Computed values

surface-bound Ni(PF3)2 on aluminum-terminated Ni2Al3(10-11)
functional: RPBE//rev-vdW-DF2
remark: the same calculation in rev-vdW-DF2 missed its lab check
formation energy ΔEf with respect to solid nickel and gaseous HF, PH3 and H2: -4.35 eV

rhombohedral PZT 50/50 (#160), Re-on-Zr substitution (Re_Zr)
functional: DD-RSH-CAM
remark: a further charge may be stable
highest stable charge state: 3 e
lowest stable charge state: -2 e

reaction 4 Zn(C2H5)2(g) + WOF4(g) → W(s) + 4 Zn(C2H5)F(g) + 7/2 C2H4(g) + CO(g) + 3 H2(g)
functional: RPBE//rev-vdW-DF2
remark: this method missed its lab check, putting depositions too far uphill
ZPE-uncorrected reaction energy (electronic energies only): 4.84 eV
thermodynamic driving force as ΔG of reaction at 200 °C, each gas at 1 bar: -0.18 eV
thermodynamic driving force as ΔG of reaction at 300 °C, each gas at 1 bar: -1.05 eV
thermodynamic driving force as ΔG of reaction at 400 °C, each gas at 1 bar: -1.93 eV

the gas-phase protolysis Al(CH3O)F2 + CH3OH → Al(CH3O)2F + HF
functional: collision-limit rate theory on ωB97M-V//ωB97X-D3(BJ)
remark: this method missed its lab check on rates; no saddle was found, and the real rate may be far lower; the pair may be trapped as a complex
base-10 logarithm of an upper limit to the limiting high-pressure rate constant k∞ in cm³ molecule⁻¹ s⁻¹ at 100 °C: -16.5
base-10 logarithm of an upper limit to the limiting high-pressure rate constant k∞ in cm³ molecule⁻¹ s⁻¹ at 200 °C: -15.2
base-10 logarithm of an upper limit to the limiting high-pressure rate constant k∞ in cm³ molecule⁻¹ s⁻¹ at 300 °C: -14.3
base-10 logarithm of an upper limit to the limiting high-pressure rate constant k∞ in cm³ molecule⁻¹ s⁻¹ at 400 °C: -13.7

Ba/W co-doped orthorhombic Pbcn HfO2 with 6.25% Ba and 6.25% W on the cation sites, zero external stress, random alloy modelled by one Hf28Ba2W2O64 SQS
functional: r2SCAN
remark: not checked against measurements
smallest pseudocubic lattice constant: 4.958 angstrom
intermediate pseudocubic lattice constant: 5.225 angstrom
maximum pseudocubic lattice parameter: 5.750 angstrom

tetragonal MgZnSe2 (#115), W interstitial (W_i), ordered alloy
functional: DD-RSH-CAM
shortest W–Se bond length, q = +3: 2.68 angstrom
shortest W–Zn bond length, q = +2: 2.63 angstrom
shortest W–Zn bond length, q = +1: 2.62 angstrom
shortest W–Zn bond length, q = 0: 2.59 angstrom
shortest W–Se bond length, q = -1: 2.39 angstrom

clean Ir(111) surface, band of the antisymmetric C-H stretch of CH3 bonded to Si (6 modes per cell) at the reacting site before the step Cl* + SiMe3* → SiMe3Cl (earlier: SiMe3Cl dissociates at its bond to Cl), supercell cross-section 1.0 nm²
functional: PBEsol
remark: such values missed their lab check in r2SCAN+rVV10
intensity-weighted mean harmonic frequency: 2999 cm-1

In-Ga-Zn oxide (amorphous, 1:1:2 metal atomic ratio), O atom (neighbours Zn at 1.83 Å (which has 3 O), Ga at 1.86 Å (4 O), Ga at 1.91 Å (4 O); 3.4 Å from the defect) at an O vacancy (charge +2; the missing O was bonded to 2 In and 2 Zn; nearest metals Zn at 1.8 Å, In at 2.3 Å, In at 2.3 Å, Zn at 2.8 Å and Ga at 3.3 Å), 1 eV smearing, energy calibration from the experimental ZnO peak position
functional: r2SCAN with half a core hole
remark: such values missed their lab check; a learned potential made the glass
E_onset (O K-edge, σ = 0.25 Mb): 532.28 eV
spectral centroid Ec of the oxygen K-edge absorption in the range 528 to 548 eV: 539.37 eV
photon energy of the 1st of 2 absorption maxima at the oxygen K edge: 537.0 eV
O K-edge photoabsorption peak location (no. 2 of 2): 538.9 eV

AlH2(iPr-amd) adsorbed on Al/Cu-terminated θ-CuAl2(101), iPr-amd: N,N'-diisopropylacetamidinate
functional: rev-vdW-DF2
remark: this method missed its lab check
adsorption energy ΔE_ads (exothermic negative): -1.36 eV
formation energy ΔEf with respect to solid aluminum and gaseous CH4, NH3 and H2: 4.86 eV

polar orthorhombic (Pca21) HfO2 with Sr on 3.12% of the cation sites and Mo on 3.12% of the cation sites, zero external stress, random alloy modelled by one Hf30SrMoO64 SQS
functional: LDA
remark: not checked against measurements
calculated bandgap energy (counting any defect levels): 1.7 eV

F-terminated amorphous SiO2 (4.1 F nm⁻²), surface Si atom (bonded to F and 3 O, and to N of the adsorbate; 1.4 Å below the adsorbate-free surface's top heavy atom) beside intact adsorbed 1,2,4-triazole, adsorption density 0.69 nm⁻²
functional: r2SCAN on r2SCAN+rVV10 geometries
remark: one small patch, and a learned potential made the glass; the surface is metastable, as it has a lower form
net Bader charge of the silicon atom in the ground state: 3.25 e
Si Bader charge (core-hole state, incl. hole charge): 3.46 e

thermal ALD of RuAl on Al-terminated RuAl(100) from Ru(C6H6)(chd), then Al(C2H5)3, doses: 10 Pa for 2 s then 100 Pa for 10 s, with 5 s purges, chd: 1,3-cyclohexadiene
functional: a mean-field microkinetic model on rev-vdW-DF2 (worse than guessing on published processes)
remark: this model missed its lab check; growth from the precursor alone may be false; the model has no sink for the precursor's carbon, so any that stays limits growth; no growth of RuAl; that may be false, as this functional puts deposition too far uphill; the co-reactant alone keeps depositing its own metal; not yet steady
net Al GPC at 200 °C: 0.77 atoms/nm²

hexagonal molybdenum phosphide (#187), Mg dissolved, Δμi ≤ 0 and vacancy E_f ≥ 0 as the only bounds on the rich limits, no limits from other compounds
functional: RPBE on r2SCAN geometries
remark: the same calculation in r2SCAN missed its lab check; this route is in doubt
activation energy for Mo-vacancy-mediated diffusion at equilibrium under Mo-rich conditions, referenced to the most stable site: 5.64 eV
equilibrium activation energy for diffusion by the Mo vacancy mechanism, relative to its most stable site (P-rich limit): 4.39 eV

WC (P-6m2), Be migration by the vacancy mechanism, on C's site, paired with a vacancy of C
functional: optB86b-vdW on r2SCAN geometries
remark: the same calculation in r2SCAN missed its lab check
activation energy for diffusion with a frozen-in vacancy concentration: 2.66 eV

gallium(III) nitride, Mn–P complex (Mn_Ga–P_N), charge +1, spin 3/2, about Cs symmetry, nucleus: Ga with 4 N at 1.92 to 1.98 Å, 2.89 Å from the atom with the most spin, mean of 2 alike
functional: r2SCAN on HSE06 geometries
remark: the isotropic part lacks core polarization; in a test radical the isotropic part was over 25% off the all-electron value
Fermi contact term for ⁶⁹Ga: 16.0 MHz
⁶⁹Ga anisotropic hyperfine parameter b (A∥ = a + 2b): 1.18 MHz

wurtzite AlN (P63mc), As on N's site, net spin 2 μB at charge +2 and 1 μB at charge +1
functional: HISS
remark: the spin is unsure; such barriers missed their lab check, and real ones can be far lower
Marcus barrier for valence-band hole capture by the +1 charge state: 0.01 eV

A-lanthana, Al–Al complex (Al_La–Al_La), charge +1, spin 1/2, about C1 symmetry, nucleus: Al with 4 O at 1.77 to 1.85 Å and 1 Al at 2.65 Å, part of the defect, 3.35 Å from the atom with the most spin
functional: PBEsol on HSE06 geometries
remark: the isotropic part lacks core polarization
²⁷Al Fermi contact coupling A_iso: -1.97 MHz
axial part b of the aluminum-27 hyperfine interaction (A∥ = A_iso + 2b): 0.41 MHz

cubic Al8SbAs7 (#216), Fe-on-Al substitution (Fe_Al), ordered alloy, 16e site, 3 As + 1 Sb neighbours at a mean 2.49 Å
functional: r2SCAN with HSE06 band edges
remark: this method missed its lab check on levels
E_ZPL (hole capture, initial charge -1): 1.16 eV
reorganisation energy λ for hole capture by a centre of charge -1: 0.09 eV
FWHM at room temperature of the luminescence from hole capture by a centre of charge -1: 0.16 eV

carbon interstitial near the interface of nitrided SiO2 on polar 4H-SiC surfaces, 2.2 Å into the amorphous SiO2 from interface 2, the C face, (000-1), of 4H-SiC against nitrided SiO2, bonded to 1 O + 1 Si at charge +2, bonded to 1 O + 2 Si at charge -2
functional: r2SCAN
remark: one site in one model; includes a wider rearrangement of the stack; not converged with the cell's size; the same calculation in HSE06 missed its lab check
effective correlation energy U for defect charge q = +1: -0.85 eV

16-formula-unit anatase TiO2 cell containing 1 substitutional Ga_Ti and 1 interstitial Li_i, most stable of the configurations tested, unstressed
functional: PBEsol
remark: the same calculation in r2SCAN+rVV10 missed its lab check; the rutile cell can't hold a distortion that may lower it; these methods wrongly put other TiO2 phases below rutile
total energy with respect to the rutile phase: -60.9 meV per formula unit

Al(iPr-amd)(CH3)2 adsorbed on Co(0001), iPr-amd: N,N'-diisopropylacetamidinate
functional: r2SCAN+rVV10//rev-vdW-DF2
remark: the same calculation in rev-vdW-DF2 missed its lab check; some starts fell apart, so it may be short-lived
adsorption energy ΔE_ads (exothermic negative): -1.31 eV
formation energy ΔEf with respect to solid aluminum and gaseous CH4, NH3 and H2: 6.33 eV

β-gallium(III) oxide, Li–Li complex (Li_Ga–Li_i), charge 0, spin 1/2, on the Ga site with 4 O at a mean 1.84 Å, about C1 symmetry, nucleus: Li with 3 O at 1.79 to 1.95 Å, 1 Li at 2.24 Å and 1 Ga at 2.49 Å, part of the defect, 3.14 Å from the atom with the most spin
functional: HSE06
remark: a lower, rearranged state exists
smallest-magnitude principal value of the ⁷Li hyperfine tensor: -0.72 MHz
A(⁷Li) principal value (middle in magnitude): -0.90 MHz
largest-magnitude principal component of the ⁷Li HFC tensor: 1.49 MHz

the gas-phase reaction Mo(MeCp)(CO)(NO) + Si(CH3)(OSiH3)3 → Mo(Si(OSiH3)3)(MeCp)(CH3)(CO)(NO), second reactant: a molecular model of a methyl; surface modeled: a low-k organosilicate
functional: ωB97M-V//ωB97X-D3(BJ)
remark: not checked against measurements; the path may end in a higher isomer of the product
molar reaction enthalpy ΔrH at T = 298 K: -68.2 kJ mol⁻¹
reaction Gibbs free energy (T = 100 °C, p = 1 bar): 9.6 kJ mol⁻¹
reaction Gibbs free energy (T = 200 °C, p = 1 bar): 31.0 kJ mol⁻¹
reaction Gibbs free energy (T = 300 °C, p = 1 bar): 52.3 kJ mol⁻¹
reaction Gibbs free energy (T = 400 °C, p = 1 bar): 73.5 kJ mol⁻¹

an extra Sn atom in amorphous Ta36Si14N50, relaxed from the largest voids, mean over sites
functional: RPBE on r2SCAN geometries
remark: the same calculation in r2SCAN missed its lab check; a learned potential made the glass; other atoms move most in some hops; the glass settled further at some sites; an estimate, as the glass settled further at some sites; single hops understate the barrier to diffusion
saddle-point energy of the lowest-barrier hop relative to bulk Sn: 4.19 eV